First-principles data

When a sulfur-on-oxygen substitution (SO) (site 3 of 3) in Ca3Lu4O9 [#146] (x_S = 11.1%) is calculated with DFT-HSE06, the lattice constant a is 5.885 Å, the lattice constant c is 25.12 Å, the mean distance from the doped site to its 3 nearest neighbours is 2.642 Å and the change in volume per atom is 6.502 %.
When a 2D form of W2MoS6 [#8] (layer count 1) is calculated with r²SCAN+D3(BJ), the mean distance to the nearest neighbour is 2.404 Å, the height between the outermost atoms is 3.118 Å and the lattice constant a is 5.496 Å.
When KTlTe2 [#140] is calculated with PET-OMat-S (machine-learned potential), the elastic constant C44 is 0.57 GPa, the Poisson's ratio (Hill average) is 0.402, the longitudinal speed of sound in a polycrystal is 1.861 km/s, the transverse speed of sound in a polycrystal is 0.754 km/s and the elastic Debye temperature is 76.19 K.
When a (010) slab of Y2Ni2Sn (about 11 Å thick, with gold in place of the outermost nickel) is calculated with DFT-PBEsol, the density of states within about 0.2 eV of the Fermi level is 0.802 states/eV per atom.
We ran EAM (force field) on Ti3Ag2Al [#123] and found that its volume is 17.6 Å³/atom.
We ran DFT-r2SCAN on a chromium-on-magnesium substitution (Cr_Mg) (site 1 of 2) in magnesium orthovanadate [#64] (1/6 substitution) and found that its substitution energy is 2.15 eV.
We ran DFT-HSE06 on W substituting for Hf in HfPdSi [Pnma] (25% W) and found that its theoretical gap between filled and empty levels is 0.000 eV.
We ran DFT-HSE06 on MgIn2SeSTe2 [#1] and found that its mean distance from S to its 3 nearest neighbours is 2.494 Å.
When In2Al2AsSb3 [#1] is calculated with DFT-PBEsol, the energy of formation is -0.12 eV/atom.
We ran DFT-HSE06 on Cu substituting for Ru in La3Ru [Pnma] (1 in 8) and found that its density of states within about 0.4 eV of the Fermi level is 0.912 states/eV per atom.
When the (10-10) facet of SrPd2Ga [#194] (7.5 Å slab) is calculated with DFT-HSE06 (remark: doubtful: it includes the strain energy of another functional's geometry), the surface energy is 1.05 J/m2.
We ran DFT-r2SCAN on the (001) facet of ZrNbO4 [#12] (6.4 Å slab) (remark: doubtful: a missing or small moment may come from starting with too little spin, or none) and found that its surface energy is 1.02 J/m2.